DFT results

* tetragonal SrNi2Fe2O7 [I4/mmm]: hybrid DFT (HSE06) calculated electronic band gap 0.00 eV